First-principles data

When the Mn(i) defect in zinc-blende SiGe (ordered-alloy cell, N↑ − N↓ equivalent to 4 μB with defect charge +1 and 3 μB with defect charge 0) is calculated with HISS (remark: the spin is unsure; one charge would lose its carrier to a band; such values missed their lab check), the Franck–Condon shift d_FC in charge state +1, from the geometry of charge state 0 is 0.10 eV, the Huang-Rhys parameter for charge state +1, from the relaxed geometry of charge state 0 is 5.3, the accepting-mode phonon energy ħΩ for charge state +1, along the +1/0 configuration coordinate is 18 meV, the accepting-mode phonon energy ħΩ for charge state 0, along the +1/0 configuration coordinate is 18 meV and the spectral width of the emission at T = 0 K (h⁺ capture, initial q = 0) is 0.09 eV.

When the aqueous cleavage of the Si-N bond of Si(NH2)2F-NHSiH3 (a cluster model of silicon nitride) by water (2 further explicit waters, in pure water, associative path) is calculated with DLPNO-CCSD(T)/CBS//B3LYP-D4 plus ωB97M-V/SMD solvation (remark: this method missed its lab check; the change with temperature is unreliable; ωB97M-V's Si-N barriers are far below those from measured etch rates), the log10 of the reaction rate per bond in 1/s from the Eyring equation for pure water at 80 °C is -0.7 and the log10 of the reaction rate per bond in 1/s from the Eyring equation for pure water at 160 °C is -0.2.

When Ru2B3 in P63/mmc (r2SCAN structure) is calculated with PBEsol, the resistivity–mean free path product for transport along a, constant-λ approximation is 13.2 ×10⁻¹⁶ Ω m², the (ρ₀λ)_c, constant mean free path is 19.6 ×10⁻¹⁶ Ω m² and the resistivity-mean free path product ρλ in the constant-λ approximation (from the orientationally averaged conductivity) is 14.8 ×10⁻¹⁶ Ω m².

We ran detailed balance with unit sticking on rev-vdW-DF2 on adsorbed BH2Br on Mo(321) (remark: this method missed its lab check on binding energies; some starts fell apart, so it may be short-lived) and found that its log10(k_des/s⁻¹) at 200 °C is -14.1, its log10(k_des/s⁻¹) at 300 °C is -8.7 and its log10(k_des/s⁻¹) at 400 °C is -4.9.

We ran ωB97M-V/SMD//B3LYP-D4 on the hydrolysis of the Ge-Ge bond in GeH2(GeH3)-GeH3 (a cluster model of germanium) in aqueous solution (extra explicit H2O: 3, medium: pure water, mechanism: direct with no adduct) (remark: this method missed its lab check; in ωB97M-V/SMD it lies below a neighboring minimum, so is no barrier from that side) and found that its relative Gibbs energy of TS2 (hydrogen transfer, 25 °C, separated reactants as zero) is 151.3 kJ/mol.

We ran PBE0-D3(BJ) on r2SCAN+rVV10 geometries on the reaction Si-Si + HF → Si-F + H-Si of one molecule with one Si-Si bond in hydrogenated amorphous silicon carbide (SiC:H) with 42% H (modelled as Si40C44H60) (at one 2.4 Å bond picked for a low transition state, with the attacked Si bonded to 3 C and 1 Si, and the leaving Si to 3 C and 1 Si at angles of 96°, 101° and 118° to the bond) (remark: not checked against measurements; the glass is a bond-switching model) and found that its energy of the unreacted molecule adjacent to the bond vs. the isolated molecule and guest-free glass is -0.34 eV.

We ran r2SCAN on non-polar orthorhombic (Pbcn) HfO2 with Gd on 12.5% of the cation sites, Ti on 6.25% of the cation sites and compensating vacancies on 3.12% of the O sites (stress-free, one quasi-random Hf26Gd4Ti2O62 cell) (remark: not checked against measurements; the polar phase is strongly distorted) and found that its energy above the polar orthorhombic phase (Pca2_1) is 74.1 meV per formula unit.

We ran HSE06 on interstitial Ni in monoclinic ZrO2 in P21/c (in the lowest form on its migration path) (remark: not checked against measurements) and found that its relaxation volume of the defect with charge 0 is 4.6 Å^3.

When the reaction [C4H9S]* + Hf(NEtMe)4 → NEtMe* + [C4H9S]Hf(NEtMe)3* (Hf(NEtMe)4 = tetrakis(ethylmethylamido)hafnium) at a full inhibitor layer of butanethiol (bound by BuSH → C4H9S* + ½ H2; 6.1 per nm²) on bare Cu(111) (1.48 nm² cell) is calculated with optB88-vdW//r2SCAN+rVV10 (remark: not checked against measurements; a higher saddle may lie on the way; a surface atom is drawn up, over an unknown barrier; an inhibitor lifts off the surface, over an unknown barrier; from a constrained structure, not a true saddle), the TS energy relative to separated reactants is 1.08 eV and the activation barrier relative to the adsorbed state is 1.92 eV.

We ran HSE06 + one-dimensional multiphonon theory on the Pt(i) defect in wurtzite GaN in P63mc, #186 (M_tot = 1 μ_B at q = +1, M_tot = 0 μ_B at q = 0) (remark: other routes probably dominate; depends on where the coupling is taken; such values missed their lab check badly, and real capture can be far faster) and found that its direct NMP electron capture cross section, 300 K, charge state +1 is 3.1e-23 cm², its direct NMP electron capture cross section, 150 K, charge state +1 is 2.3e-24 cm², its direct NMP electron capture cross section, 450 K, charge state +1 is 3.4e-22 cm², its direct multiphonon electron capture coefficient at 300 K for the defect in charge state +1 is 8.1e-16 cm³/s and its E_a of the electron capture cross section around 300 K, defect initially in charge state +1 is 0.14 eV.

We ran PBEsol on r2SCAN+rVV10 geometries on TiO2 in the rutile structure with Ge occupying 1 of the Ti sites in 8 formula units ((110)-oriented film, in-plane lattice fixed to that of IrO2, space group Cm (No. 8), axes as in undistorted rutile, chosen so that a ≤ b) (remark: this method missed its lab check; for one orientation of the dopants) and found that its electronic dielectric constant along a is 7.18, its ε_∞ along b is 7.18 and its electronic (ion-clamped) permittivity along c is 7.59.

When an O atom (bonded to 3 Ga at 1.88 to 2.06 Å) in amorphous Ga2O3 (defect-free, quenched sample 1) is calculated with LAK on r2SCAN geometries (remark: such values missed their lab check; a learned potential made the glass), the ¹⁷O NMR quadrupolar coupling parameter C_Q is 4.92 MHz.

When the dipolar dissociation (DD) channel e⁻ + Ta(GeH3)Cl4 → Cl⁻ + [Ta(GeH3)Cl3]⁺ + e⁻ (gas phase) is calculated with B2GP-PLYP-D3(BJ)//ωB97X-D3(BJ) (remark: not checked against measurements), the minimum energy thermochemically required for the reaction at 0 K is 7.45 eV.

When an O atom (bonded to 1 Ga and 2 Zn; 3.17 Å from the defect) at an O vacancy holding one H (charge -1; as H on metal; the missing O was bonded to 1 In, 1 Ga and 1 Zn; nearest metals In at 1.6 Å, Ga at 1.7 Å, Zn at 2.5 Å, Zn at 2.7 Å and Ga at 3.7 Å) in amorphous InGaZnO4 is calculated with HSE06 on r2SCAN geometries (remark: such values missed their lab check; a learned potential made the glass; metals trap two of the electrons, and in HSE06 such forms are almost never as stable as charge +1), the ¹⁷O NMR quadrupolar coupling parameter C_Q is 4.39 MHz.

We ran DD-PBE0 on HSE06 geometries on the As(O) defect in wurtzite ZnO (charge 0, spin 1/2, about Cs symmetry, nucleus: As with 4 Zn at 2.33 to 2.35 Å, part of the defect and with the most spin) and found that its C_Q(⁷⁵As) is 264 MHz and its Voronoi spin population of the atom is 0.528 electrons.

When the P(Si) defect in 4H-SiC (4H polytype, charge +1, on the Si site with 4 C at 1.88 to 1.89 Å, atom: C with 1 P at 1.82 Å and 3 Si at 1.92 to 1.93 Å, 1.8 Å from the defect) is calculated with HSE06 ΔSCF on r2SCAN geometries (remark: such values missed their lab check), the C 1s XPS chemical shift vs. the equivalent site in the defect-free crystal is 1.16 eV and the ΔE_B(C 1s) relative to the perfect-crystal C site average is 1.13 eV.

When methylsilane adsorbed on dried amorphous SiO2 surface exposing strained Si sites (free OH density 1.4 nm⁻²) (cell footprint 1.45 nm²) is calculated with r2SCAN+rVV10 (remark: one patch of a glass that a learned potential made; the slab has a lower form), the nearest-neighbour distance from the molecule's Si to surface O is 3.29 Å and the net Bader charge of the adsorbed molecule is 0.02 e.

When the reaction P-O + HF → P-F + H-O of one molecule with one P-O bond in BPSG with an atomic ratio B:P:Si = 3:2:14 (modeled as Si28B6P4O75) (at one 1.57 Å bond picked for a low transition state and for a low product, with the attacked P bonded to 4 O, and the leaving O to 1 P and 1 Si at an angle of 151° to the bond, at the transition state) is calculated with r2SCAN+rVV10 (remark: the glass is a bond-switching model; other bonds change too; the highest of 2 saddles; the H passes by way of another atom; a higher saddle may lie on the way), the imag. freq. (rest of host fixed) is 202 cm^-1, the distance between the attacked P and the leaving O is 2.24 Å, the internuclear distance r between the attacked phosphorus and the fluorine of the attacking molecule is 1.56 Å, the internuclear distance r from the transferred H to the F of the attacking molecule is 3.21 Å and the d(O_leaving–H_transferred) is 1.49 Å.

When a C atom (in CH3; bonded to 3 H, and to 3 Ru of the surface) of reacted Hf(MeCp)2Me(OMe) (split into C13H17HfO (on Ru) and CH3 (on Ru)) on adsorbate-free Ru (0001) facet (adsorbed at a surface density of 0.63 × 10¹⁴ per cm²) is calculated with RPBE ΔSCF on r2SCAN+rVV10 geometries (remark: not checked against measurements; other products may be lower), the core-level C 1s binding-energy shift (relative to C bonded to 3 H and Hf in gaseous Hf(MeCp)2Me(OMe), after adding the adsorbate-free surface's work function) is 1.02 eV.

When substitutional B on the Al site at the 180° domain wall lying in the (11-20) plane of wurtzite AlN (armchair IDB, charge state q = 0, defect coverage of 1 per 107 Å² of domain wall) is calculated with PBEsol on r2SCAN+rVV10 geometries (remark: not checked against measurements), the trapping energy of the defect at the domain wall, positive if attractive is 0.194 eV and the magnitude of the defect energy difference between the two domains is 0.001 eV.

We ran HSE06 on V(O)-mediated S(O) diffusion in corundum (Al2O3) (path: the lowest for long-range travel, charge +2) (remark: a rival form or path lies close; not checked against measurements) and found that its lowest principal value of the elastic dipole difference, saddle point minus orientation-averaged ground state (positive = expansive) is -4.9 eV, its ΔP_2 (ΔP_1 ≤ ΔP_2 ≤ ΔP_3), principal values of the saddle-point elastic dipole minus the orientation-averaged ground-state dipole, positive = expansive is 11.4 eV and its max. principal value of the migration dipole tensor, transition state minus orientational average of the ground state (> 0 for expansion) is 13.9 eV.

When an additional magnesium atom in the amorphous SiO2 matrix (Fermi level at the middle of the band gap) is calculated with HSE06 on r2SCAN geometries (remark: not checked against measurements; a learned potential made the glass), the preferred charge state is 2 e.

When the band of the antisymmetric deformation of SiH3 bonded to Ge (2 modes per cell) at the reacting site after the step SiH4(g) → SiH3* + H* (at the two atoms of one dimer (bare Si and bare Ge)) on Si(001)-(2×1):H surface (termination intact outside the sites involved) (cell covering 2.4 square nanometres) is calculated with rev-vdW-DF2 (remark: not checked against measurements; the product may have lower forms), the out-of-plane IR intensity per cell is 3.3 km/mol.

When AlMe2Cl adsorbed on AlN(0001), with NH2 on three in four of the top Al atoms and NH3 on the rest (coverage 1.00 per nm², intact) is calculated with rev-vdW-DF2//r2SCAN+rVV10 (remark: not checked against measurements; the slab has an unscreened polarization field; counts from the monomer, though the vapour can be largely dimers), the electronic adsorption energy ΔE_ads, exothermic negative is -1.18 eV.

When the N(i) defect in BN in F-43m, #216 (charge 0, spin 1/2, about D2 symmetry, nucleus: B with 4 N at 1.53 to 1.57 Å, 3.58 Å from the atom with the most spin, mean of 4 alike) is calculated with r2SCAN on HSE06 geometries (remark: in a test radical the isotropic part was over 25% off the all-electron value), the a_iso(¹¹B) is 7.74 MHz and the ¹¹B anisotropic hyperfine constant b (A∥ = a + 2b) is 1.24 MHz.

When the gas-phase reaction Si(CH3)3(NHSi(CH3)3) + Si(CH3)(OSiH3)3 → Si(CH3)4 + Si(CH3)3(NHSi(OSiH3)3) (second reactant: a molecular model of a methyl; surface modeled: a low-k organosilicate) is calculated with ωB97X-D3(BJ), the reacting Si-N bond length in reactant 1 is 1.73 Å, the BO_Mayer(Si–N) of the reacting bond in reactant 1 is 1.08, the Hirshfeld charge of the reaction-site Si atom in the first reactant is 0.42 e, the Si–C bond length (reacting bond, second reactant) is 1.84 Å, the MBO of the reacting Si–C bond in reactant 2 is 1.22 and the q(Si) (Hirshfeld, reacting atom of reactant 2) is 0.57 e.

When gaseous RhMeCl (name: chloro(methyl)rhodium) is calculated with binary-encounter-Bethe (BEB) theory on Hartree-Fock orbitals with an ωB97M-V threshold (remark: not checked against measurements; Hartree-Fock's electronic state may differ from DFT's), the peak electron-impact total ionization cross section (TICS) is 12.0 Å² and the electron energy at the ionization cross section maximum is 74 eV.

When Hf0.5Zr0.5O2 with the monoclinic P21/c structure and 6.25% cationic substitution by Si (coherent with the (001) plane of the polar phase at 0% biaxial strain, in its own most stable orientation, one SQS supercell (Hf15Zr15Si2O64)) is calculated with r2SCAN+rVV10 (remark: the monoclinic phase is strongly distorted), the mean Born dynamical charge of Si is 4.13 e, the mean Born dynamical charge of Hf is 5.16 e, the mean Born dynamical charge of Zr is 5.25 e and the mean Born dynamical charge of O is -2.57 e.

We ran LDA on Hf0.5Zr0.5O2 (polar orthorhombic Pca2₁) doped with Mg on 3.12% of the cation sublattice and charge-balanced by vacancies on 1.56% of O sites ((111) thin film, in-plane biaxial strain +1%, one Zr16Hf15MgO63 quasirandom supercell, homogeneous ferroelectric switching with the path passing through the tetragonal polymorph) (remark: not checked against measurements; the tetragonal structure is distorted) and found that its energy barrier to polarisation reversal, ΔE_b is 37.9 meV per formula unit, its reaction energy of polarization switching, E_final − E_initial, without dopant rearrangement is 7.5 meV per formula unit and its half the switched polarization along c is 49.9 μC/cm².

When CH4 adsorbed on the Si-terminated Mo3Si(110) surface is calculated with rev-vdW-DF2 (remark: this method missed its lab check on binding energies), the adsorption free energy in the harmonic approximation at 200 °C and 10 Pa is 0.64 eV, the adsorption free energy in the harmonic approximation at 300 °C and 10 Pa is 0.79 eV and the adsorption free energy in the harmonic approximation at 400 °C and 10 Pa is 0.94 eV.

We ran CCSD(T)//PBE0-D3(BJ) on the gas-phase reaction SiCl3OCH3 → SiCl3OCH2 + H (remark: not checked against measurements) and found that its Δ_rH(298 K) is 413.9 kJ/mol.

We ran LAK on V in Im-3m, #229 (r2SCAN lattice parameters and atomic positions) and found that its ρ₀λ figure of merit in the constant-mean-free-path approximation is 3.65 ×10⁻¹⁶ Ω m².